Simulation summary

Cs2TiBr4Cl2 (space group I4/mmm, #139) by r²SCAN+D3(BJ)-ATM => ΔHf -2.0 eV atom⁻¹
B3 beryllium telluride, -1.2% biaxial strain in the (110) plane by GFN1-xTB (tight binding) => energy difference ΔE with respect to the unstrained lattice 3.866 meV atom⁻¹, mean biaxial stress (tension positive) -2.444 GPa
Al2GaBAs4 (space group Pmm2, #25) by HSE06 => theoretical VBM–CBM gap 1.3 eV
SrAg2Al3 (space group P6/mmm, #191), on the lattice of SrPd2Al3 by PBEsol+SOC => average DOS within approximately ±0.2 eV of the Fermi level 0.289 states/eV per atom
Zr4Fe2Pd2Bi3Sb (space group C2, #5) by r2SCAN (remark: without LO-TO splitting) => highest phonon wavenumber at q = 0 (without LO–TO splitting) 239 cm^-1
ordered Ge0.5Si0.5O2 (space group Cmmm, #65), -1% biaxial strain in the (001) plane by PET-MAD-S 1.6 (machine-learned potential) => energy difference ΔE with respect to the unstrained lattice 2.495 meV atom⁻¹, mean biaxial stress (tension positive) -4.794 GPa
BaMn2SbAs (space group I4mm, #107) by HSE06 (remark: not the ground state; doubtful: it relaxed to a cell whose proportions differ from the given one's by over 8%) => volume per atom 27 Å^3/atom
La2Pd3NiAl2 (space group P3m1, #156) by LDA => theoretical VBM–CBM gap 0.0 eV